[r2SCAN meta-GGA] hexagonal Cu2Au3Zn3 (P-62m), 197Au Mössbauer spectroscopy: gold quadrupole splitting Δ = 2.09 mm/s, Au-site V_zz = 18.7 ×10²¹ V/m², η_Q(Au) = 0.58
[r2SCAN meta-GGA] rhombohedral TaNbAuC (R3m), 197Au Mössbauer spectroscopy: gold quadrupole splitting Δ = -4.09 mm/s, Au-site V_zz = -38.6 ×10²¹ V/m², η_Q(Au) = 0.00
[r2SCAN meta-GGA] rhombohedral Ba2Au6ZnGa (R-3m), 197Au Mössbauer spectroscopy: gold quadrupole splitting Δ = -2.52 mm/s, Au-site V_zz = -23.2 ×10²¹ V/m², η_Q(Au) = 0.39
[r²SCAN+rVV10] orthorhombic Ba2AuInTe5 (Cmc21), 197Au Mössbauer spectroscopy: gold quadrupole splitting Δ = 3.38 mm/s, Au-site V_zz = 31.7 ×10²¹ V/m², η_Q(Au) = 0.14
[r²SCAN+rVV10] monoclinic RbAuI2Br2 (P21/c), 197Au Mössbauer spectroscopy: gold quadrupole splitting Δ = 0.91 mm/s, Au-site V_zz = 8.43 ×10²¹ V/m², η_Q(Au) = 0.35
[r2SCAN meta-GGA] orthorhombic Ti3Nb2Ir (Cmmm), 193Ir Mössbauer spectroscopy: iridium quadrupole splitting Δ = -0.73 mm/s, Ir-site V_zz = -4.71 ×10²¹ V/m², η_Q(Ir) = 0.10
[r2SCAN meta-GGA] orthorhombic PdAu2Zn8 (Imm2), 197Au Mössbauer spectroscopy: gold quadrupole splitting Δ = 1.45 mm/s, Au-site V_zz = 11.9 ×10²¹ V/m², η_Q(Au) = 0.98
[r²SCAN+rVV10] orthorhombic AuGeTe (Pmn21), 197Au Mössbauer spectroscopy: gold quadrupole splitting Δ = 2.89 mm/s, Au-site V_zz = 26.6 ×10²¹ V/m², η_Q(Au) = 0.40
[r2SCAN meta-GGA] YIrIn2 (Cmcm), 193Ir Mössbauer spectrum: iridium quadrupole splitting Δ = -1.08 mm/s, Ir-site V_zz = -6.45 ×10²¹ V/m², η_Q(Ir) = 0.73
[r2SCAN meta-GGA] hexagonal Nb2AuAl3 (P63/mmc), 197Au Mössbauer spectroscopy: gold quadrupole splitting Δ = 0.45 mm/s, Au-site V_zz = 4.21 ×10²¹ V/m², η_Q(Au) = 0.00
[r2SCAN meta-GGA] PtAuSb (C2/m), 197Au Mössbauer spectrum: gold quadrupole splitting Δ = -1.61 mm/s, Au-site V_zz = -15.0 ×10²¹ V/m², η_Q(Au) = 0.26
[r2SCAN meta-GGA] orthorhombic Y2Fe2Rh2IrB4 (Fmmm), 193Ir Mössbauer spectroscopy: iridium quadrupole splitting Δ = 2.55 mm/s, Ir-site V_zz = 16.4 ×10²¹ V/m², η_Q(Ir) = 0.24
[r2SCAN meta-GGA] rhombohedral Sc4IrCu2Al (R-3m), 193Ir Mössbauer spectroscopy: iridium quadrupole splitting Δ = 0.32 mm/s, Ir-site V_zz = 2.07 ×10²¹ V/m², η_Q(Ir) = 0.00
[r2SCAN meta-GGA] hexagonal LiAuSn (P63/mmc), 197Au Mössbauer spectroscopy: gold quadrupole splitting Δ = 2.06 mm/s, Au-site V_zz = 19.4 ×10²¹ V/m², η_Q(Au) = 0.00
[r2SCAN meta-GGA] Sr2RhAuAl4 (Amm2), 197Au Mössbauer spectrum: gold quadrupole splitting Δ = 2.14 mm/s, Au-site V_zz = 19.4 ×10²¹ V/m², η_Q(Au) = 0.50
[r²SCAN+rVV10] Pt2IrTe6 (P-31m), 193Ir Mössbauer spectrum: iridium quadrupole splitting Δ = 1.49 mm/s, Ir-site V_zz = 9.68 ×10²¹ V/m², η_Q(Ir) = 0.00
[r2SCAN meta-GGA] AuCr2HS4 (P-6m2), 197Au Mössbauer spectrum: gold quadrupole splitting Δ = -5.03 mm/s, Au-site V_zz = -47.4 ×10²¹ V/m², η_Q(Au) = 0.00
[r2SCAN meta-GGA] tetragonal Sc2NiIr (P4/mmm), 193Ir Mössbauer spectroscopy: iridium quadrupole splitting Δ = -1.15 mm/s, Ir-site V_zz = -7.48 ×10²¹ V/m², η_Q(Ir) = 0.00
[r2SCAN meta-GGA] Co3Ir (Pnma), 193Ir Mössbauer spectrum: iridium quadrupole splitting Δ = -0.22 mm/s, Ir-site V_zz = -1.41 ×10²¹ V/m², η_Q(Ir) = 0.42
[r2SCAN meta-GGA] orthorhombic ScRhCuAu (Pmmm), 197Au Mössbauer spectroscopy: gold quadrupole splitting Δ = 2.00 mm/s, Au-site V_zz = 18.6 ×10²¹ V/m², η_Q(Au) = 0.28
[r²SCAN+rVV10] trigonal BaSrAu (P3m1), 197Au Mössbauer spectroscopy: gold quadrupole splitting Δ = 0.23 mm/s, Au-site V_zz = 2.17 ×10²¹ V/m², η_Q(Au) = 0.00
[r2SCAN meta-GGA] PtCu9Au2 (P4/mmm), 197Au Mössbauer spectrum: gold quadrupole splitting Δ = -0.05 mm/s
[r2SCAN meta-GGA] orthorhombic Pt3Au2Ga8 (Cmmm), 197Au Mössbauer spectroscopy: gold quadrupole splitting Δ = 0.85 mm/s, Au-site V_zz = 7.96 ×10²¹ V/m², η_Q(Au) = 0.13
[r²SCAN+rVV10] orthorhombic Ag3IrCl8 (C222), 193Ir Mössbauer spectroscopy: iridium quadrupole splitting Δ = -1.00 mm/s, Ir-site V_zz = -6.47 ×10²¹ V/m², η_Q(Ir) = 0.02
[r2SCAN meta-GGA] orthorhombic Sc3Mg2Ir (Cmmm), 193Ir Mössbauer spectroscopy: iridium quadrupole splitting Δ = 1.04 mm/s, Ir-site V_zz = 6.71 ×10²¹ V/m², η_Q(Ir) = 0.18
[r2SCAN meta-GGA] monoclinic IrCu3Zn (P21/m), 193Ir Mössbauer spectroscopy: iridium quadrupole splitting Δ = 0.18 mm/s, Ir-site V_zz = 1.18 ×10²¹ V/m², η_Q(Ir) = 0.22
[r²SCAN+rVV10] BaLaAuSe2S (Cmcm), 197Au Mössbauer spectrum: gold quadrupole splitting Δ = -0.84 mm/s, Au-site V_zz = -7.49 ×10²¹ V/m², η_Q(Au) = 0.59
[r2SCAN meta-GGA] trigonal CaRhIrP2 (P3221), 193Ir Mössbauer spectroscopy: iridium quadrupole splitting Δ = 2.34 mm/s, Ir-site V_zz = 14.6 ×10²¹ V/m², η_Q(Ir) = 0.51
[r2SCAN meta-GGA] hexagonal Zr4AuGaN2 (P-6m2), 197Au Mössbauer spectroscopy: gold quadrupole splitting Δ = -5.47 mm/s, Au-site V_zz = -51.5 ×10²¹ V/m², η_Q(Au) = 0.00
[r2SCAN meta-GGA] orthorhombic NiAuSn (Pnma), 197Au Mössbauer spectroscopy: gold quadrupole splitting Δ = -2.91 mm/s, Au-site V_zz = -25.1 ×10²¹ V/m², η_Q(Au) = 0.76
[r2SCAN meta-GGA] tetragonal TaRhIrGa (I-4m2), 193Ir Mössbauer spectroscopy: iridium quadrupole splitting Δ = -0.78 mm/s, Ir-site V_zz = -5.07 ×10²¹ V/m², η_Q(Ir) = 0.00
[r2SCAN meta-GGA] tetragonal MgPd5Au2 (I4/mmm), 197Au Mössbauer spectroscopy: gold quadrupole splitting Δ = 1.42 mm/s, Au-site V_zz = 13.2 ×10²¹ V/m², η_Q(Au) = 0.29